We ran transition-state theory on r2SCAN+rVV10 on the reaction TaCl5 → TaCl4* + Cl* at a full inhibitor layer of aniline (bound by aniline → C6H6N* + ½ H2; 1.9 per nm²) on bare ruthenium(0001) (1.57 nm² supercell, gas pressure 10 Pa) (remark: not checked against measurements; a higher saddle may lie on the way; the inhibitors move aside, over an unknown barrier; with estimated vibrations) and found that its Arrhenius activation energy of the reaction from the adsorbed state (400 °C) is 0.23 eV, its log10 of the prefactor of the reaction from the adsorbed state in s⁻¹ (400 °C) is 13.2, its log10 of the rate constant of the reaction from the adsorbed state in s⁻¹ (400 °C) is 11.5, its log10 of the reverse rate constant in s⁻¹ (400 °C) is 9.7 and its log10 of the forward rate per site in s⁻¹, ignoring the reverse reaction (400 °C) is 4.0.
We ran scalar-relativistic CCSD(T) on a single gas-phase pair of neutral Si and Rh atoms (collision: head-on, energy: CM frame, electronic state: lowest found) (remark: not checked against measurements) and found that its distance of closest approach (at 1000 eV) is 0.528 Å and its distance of closest approach (at 3000 eV) is 0.3582 Å.
We ran PBE0-D3(BJ)//ωB97X-D3(BJ) on the dissociative (e,2e) reaction of gas-phase TiCl(NH₃) leading to neutral Ti(NH₃) and the Cl⁺ ion (remark: not checked against measurements; a ground state's spin is unsure) and found that its thermochemical threshold energy at 0 K is 18.00 eV.
When an O atom (of a hydroxyl; neighbours Zn at 2.01 Å (which has 4 O), In at 2.19 Å (6 O), Zn at 2.28 Å (5 O); H at 0.974 Å; 0.97 Å from the defect) at an O vacancy holding two H (charge +2; as one H on metal and a hydroxyl; the missing O was bonded to 2 Ga and 1 Zn; nearest metals Ga at 1.8 Å, Zn at 1.9 Å, Ga at 2.0 Å, Ga at 3.2 Å and Ga at 3.4 Å) in amorphous In-Ga-Zn oxide (In:Ga:Zn = 1:1:4) is calculated with LAK ΔSCF on r2SCAN geometries (remark: a learned potential made the glass; without the cell's charged background, about 0.2 eV higher per unit of positive charge), the core-level O 1s binding-energy shift (relative to its element's mean in the defect-free film) is 0.99 eV.
We ran rev-vdW-DF2 on an ordered monolayer of the sulfonic acid C12H26O3S (R-SO3H → RSO3* + ½ H2, R = dodecyl) on bare W(110) (4.04 molecules per nm², 2 per cell) (remark: this kind of calculation missed its lab check; such changes were mostly too negative) and found that its change in work function on coating is -3.27 eV.
We ran harmonic transition-state theory on rev-vdW-DF2 on loss of one Br atom from adsorbed SiH₂Br to the surface, forming SiH₂* and Br*, on Si-terminated Mo₃Si(110) (remark: this method missed its lab check on barriers) and found that its log10 of the forward rate constant in s⁻¹ (200 °C) is 12.1, its log10 of the forward rate constant in s⁻¹ (300 °C) is 12.1, its log10 of the forward rate constant in s⁻¹ (400 °C) is 12.2 and its log10 of the backward rate constant in s⁻¹ (300 °C, per site at unit coverages) is 10.2.
We ran rev-vdW-DF2 on adsorbed CH₃C(CH₂)OH on Ir(111) and found that its shortest bond from adsorbate C to surface Ir is 2.12 Å, its shortest bond from adsorbate O to surface Ir is 2.23 Å, its longest C-C bond length within the adsorbate is 1.51 Å and its C-O bond length within the adsorbate is 1.49 Å.
When Si–N bond cleavage in the silicon oxynitride cluster model Si(OSiH₃)₂(NH₂)-NHSiH₃ by OH⁻ in aqueous solution (3 additional explicit water molecules, 1 M etchant, associative mechanism) is calculated with PBE0-D3(BJ)/SMD//B3LYP-D4 (remark: this method missed its lab check), the Gibbs energy of the reactant complex relative to the separated reactants (25 °C) is 31.1 kJ/mol, the Gibbs energy of the first transition state relative to the separated reactants (Si-O forms, 25 °C) is 52.2 kJ/mol, the Gibbs energy of the first intermediate relative to the separated reactants (adduct, 25 °C) is 17.7 kJ/mol, the Gibbs energy of the second transition state relative to the separated reactants (H transfer, 25 °C) is 42.2 kJ/mol, the Gibbs energy of the second intermediate relative to the separated reactants (adduct, 25 °C) is 39.4 kJ/mol and the Gibbs energy of the third transition state relative to the separated reactants (Si-N breaks, 25 °C) is 44.8 kJ/mol.
When an Ir atom occupying a Si lattice site (IrSi) in beta-silicon nitride (charge state +1) is calculated with DFT (r2SCAN) (remark: such values missed their lab check), the initial-state N 1s binding-energy shift from the perfect crystal (one atom 1.8 Å from the defect's centre) is 2.27 eV, the initial-state N 1s binding-energy shift from the perfect crystal (mean over 2 atoms 1.9 Å from the defect's centre) is 1.16 eV, the initial-state N 1s binding-energy shift from the perfect crystal (one atom 2.0 Å from the defect's centre) is 1.39 eV, the initial-state N 1s binding-energy shift from the perfect crystal (one atom 2.6 Å from the defect's centre) is 1.56 eV and the initial-state N 1s binding-energy shift from the perfect crystal (mean over 2 atoms 3.3 Å from the defect's centre) is 0.65 eV.
We ran DFT (r2SCAN) on an O atom (neighbours Zn at 1.91 Å (which has 4 O), Zn at 1.95 Å (4 O), Zn at 2.08 Å (5 O), In at 2.15 Å (5 O); 4.81 Å from the defect) at interstitial H (charge 0; as H on metal; nearest metals Zn at 1.7 Å, Zn at 1.7 Å, Zn at 2.6 Å, Zn at 3.3 Å and Ga at 3.4 Å) in amorphous In-Ga-Zn oxide (In:Ga:Zn = 1:3:6) (remark: a learned potential made the glass; the structure isn't a minimum in HSE06; this form is never the stable one in HSE06) and found that its isotropic ¹⁷O hyperfine coupling is -16.9 MHz, its principal ¹⁷O hyperfine value (smallest in size) is -0.1 MHz, its principal ¹⁷O hyperfine value (middle in size) is -0.4 MHz and its principal ¹⁷O hyperfine value (largest in size) is -50.2 MHz.
When a surface Hf atom (bonded to 5 O, and to Cl of the adsorbate; 0.8 Å below the adsorbate-free surface's top heavy atom; Hf-O 1.93 to 2.33 Å, Hf-adsorbate Cl 2.77 Å; one of 2 alike) beside reacted BCl3 (split into BCl2 (on Hf and O) and Cl (on Hf)) on clean m-HfO₂(001) (adsorbed at an areal density of 0.95/nm²) is calculated with r2SCAN ΔSCF on r2SCAN+rVV10 geometries (remark: its lab check passed, but had no case like this; the surface is metastable, as it has a lower form; its calibration, in a metal, may not carry over; other products may be lower; less sure for a transition metal in a compound), the core-level Hf 4f7/2 binding energy (from the vacuum level of the adsorbate-free surface, calibrated to one measured line) is 22.40 eV.
When the reaction Si-H* + MoO2Cl2 → Si-(MoO2Cl2·H)* on H/Si(100)-(2×1) at one H per dimer atom (1.18 nm² of surface per supercell) is calculated with HSE06-D3(BJ)//r2SCAN+rVV10 with a ωB97M-V cluster correction (remark: not checked against measurements), the reaction energy (from the separated reactants to the adsorbed products) is -0.77 eV.
When the reaction SiH2N(CH3)2* → N(CH3)2* + SiH2* on Si-terminated ZrSi2(021) (axes c < a < b) is calculated with rev-vdW-DF2, the N-Si distance in the transition state (breaking bond) is 2.77 Å, the magnitude of the transition state's imaginary frequency (rigid slab) is 86 cm-1, the net Bader charge on the adsorbate in the transition state is -0.95 e and the zero-point correction to the forward barrier is -0.03 eV.
We ran ωB97M-V//ωB97X-D3(BJ) on the reaction TaOCl₂(g) + e⁻ → TaOCl(g) + Cl⁻(g) (remark: not checked against measurements; a ground state's spin is unsure; spin-contaminated; lacks the spin-orbit correction) and found that its thermochemical threshold energy at 0 K is 1.72 eV.
We ran PBE0-D3(BJ)/SMD//B3LYP-D4 on the aqueous reaction in which ethaneperoxoic acid oxidizes Si(OH)₃-H at its Si–H bond (with 3 extra water molecules treated explicitly, 1 mol L⁻¹ etchant, oxidation via a multistep mechanism) (remark: this method missed its lab check) and found that its Gibbs energy barrier at 25 °C (largest rise from the reactants or any minimum reached first) is 82.3 kJ/mol and its log10 of the Eyring rate per bond in s⁻¹ (25 °C, 1 mol/L of etchant) is -1.6.
We ran PBEsol on r2SCAN geometries on an interstitial Ba solute atom in hydrogen-containing amorphous silicon nitride (SiN:H, 20% H) (q = 0, average of the lowest-energy sites of the cells) (remark: not checked against measurements; the glass is a bond-switching model) and found that its solution energy (against bulk Ba) is -2.14 eV and its solution energy (against a free Ba atom) is -4.26 eV.
When the reaction Si-O + H2O → Si-OH + H-O of one molecule with one Si-O bond in Na₂Si₂O₅ glass (at a representative 1.63 Å Si–O bond, with the attacked Si coordinated by 4 O, and the leaving O by 2 Si and 1 Na at 117° and 122° to that bond) is calculated with PBE0-D3(BJ) on r2SCAN+rVV10 geometries (remark: a learned potential made the glass), the theoretical gap of the cell at Γ (before the molecule comes) is 6.00 eV, the theoretical gap of the cell at Γ (with the molecule beside it, before it reacts) is 6.03 eV and the theoretical gap of the cell at Γ (in the product) is 5.69 eV.
When Cu_2 on α-cristobalite SiO₂(101) with 4.9 Cl/nm² (adsorption only, no surface reaction) is calculated with HSE06+D3(BJ)//r2SCAN+rVV10 (remark: the same calculation in r2SCAN+rVV10 missed its lab check), the energy of the heaped or upright form less the flat-lying form is 0.24 eV.
We ran hybrid DFT (HSE06) on a vacancy–H defect pair (V_{O}–Hᵢ) in β-gallium oxide [C2/m, monoclinic] (O site surrounded by 4 Ga atoms averaging 2.01 Å away, m_tot(q = +3) = 0 μB, m_tot(q = +2) = 1 μB, q = +2 not in its ground-state configuration) (remark: one charge is never the lowest (negative U); the pair isn't bound at some charges) and found that its transition level above valence band (+3/+2) is 3.59 eV and its transition level below conduction band (+3/+2) is 0.62 eV.
We ran DFT-PBEsol on Zn substituting for Al at the Σ5 (210)[001] symmetric tilt grain boundary in L12 Al3Sc (one solute atom per 1.12 nm²) (remark: not checked against measurements) and found that its Rice-Wang change in the work of separation per solute atom (negative if embrittling) (solute at its most stable site on either fracture surface) is 0.20 eV.
We ran DFT (r2SCAN) on an O atom (bonded to 1 In and 2 Zn; to 1 In and 3 Zn without the defect; 3.57 Å from the defect) at interstitial H (charge -1; as a hydroxyl; nearest metals Ga at 2.3 Å, Zn at 2.5 Å, Zn at 2.6 Å, In at 3.0 Å and Zn at 3.1 Å) in a-InGaZnO₄ obtained at a quenching rate of 3 K ps⁻¹ (remark: not checked against measurements; a learned potential made the glass; it may ionize in a larger cell; metals trap two of the electrons, and in HSE06 such forms are almost never as stable as charge +1; without the cell's charged background, about 0.2 eV higher per unit of positive charge; with the core hole its sign may differ) and found that its initial-state O 1s binding-energy shift (relative to its element's mean in the defect-free film) is -0.35 eV and its initial-state O 1s binding-energy shift (relative to the same atom without the defect) is 0.10 eV.
We ran hybrid DFT (HSE06) on interstitial H near the interfaces of SiO₂ on 4H-SiC(0001) and (000-1) (4.1 Å into the amorphous SiO2 from interface 2, the C face, (000-1), of 4H-SiC against SiO2, bonded to 1 O at charge +1, bonded to 1 Si at charge -1, Fermi level at the VBM of 4H-SiC, against H2 molecules) (remark: one site in one model; not checked against measurements) and found that its formation energy (charge +1) is -1.47 eV, its formation energy (charge 0) is 2.34 eV and its formation energy (charge -1) is 4.50 eV.
We ran r2SCAN-D4/SMD//B3LYP-D4 on Si–N bond cleavage in the silicon oxynitride cluster model Si(NHSiH₃)(OSiH₃)(OH)-NHSiH₃ by HF₂⁻ in aqueous solution (3 additional explicit water molecules, 1 M etchant, associative mechanism) (remark: this method missed its lab check) and found that its Gibbs energy of the reactant complex relative to the separated reactants (25 °C) is 12.5 kJ/mol, its Gibbs energy of the first transition state relative to the separated reactants (Si-F forms, 25 °C) is 42.0 kJ/mol, its Gibbs energy of the first intermediate relative to the separated reactants (adduct, 25 °C) is 19.0 kJ/mol, its Gibbs energy of the second transition state relative to the separated reactants (2 H transfers, 25 °C) is 25.5 kJ/mol, its Gibbs energy of the second intermediate relative to the separated reactants (adduct, 25 °C) is 0.0 kJ/mol and its Gibbs energy of the third intermediate relative to the separated reactants (adduct, 25 °C) is 0.8 kJ/mol.
We ran r2SCAN+rVV10 on an uncharged 180° domain wall in an SnS-type monolayer of SnTe (started between two rows, two walls per 10 cells) (remark: not checked against measurements; the walls overlap; the wall may be at a saddle, and functionals differ widely) and found that its wall energy (negative if stripes are preferred) is 15.64 meV/Å and its peak polar displacement between the walls as a share of the uniform layer's is 0.63.